DFT results

Compound & Case & Functional & Remark & Smallest-magnitude principal value of the ²⁹Si hyperfine tensor [MHz] & ²⁹Si principal hyperfine coupling constant (intermediate in magnitude) [MHz] & ²⁹Si principal hyperfine coupling constant of largest magnitude [MHz] \\
\hline
4H-carborundum & pair made of a vacant C site and a P atom occupying a C lattice site, 4H polytype, charge 0, spin 1/2, on the hexagonal site of C and the quasi-cubic site of C, about Cs symmetry, nucleus: Si with 4 C at 1.88 to 1.90 Å, 3.11 Å from the atom with the most spin, mean of 2 alike & HSE06 & this charge is never the stable one; rough, as it's sensitive to the k-mesh; the isotropic part lacks core polarization & -5.43 & -5.91 & -12.8 \\
elemental silicon & pair made of a substitutional B impurity and a substitutional Au impurity, charge +1, spin 1/2, about C3v symmetry, nucleus: Si with 4 Si at 2.35 to 2.38 Å, 7.92 Å from the atom with the most spin, mean of 3 alike & HSE06 & sensitive to the k-mesh; rough, as it's sensitive to the k-mesh; the isotropic part lacks core polarization & -2.00 & -2.25 & -5.84 \\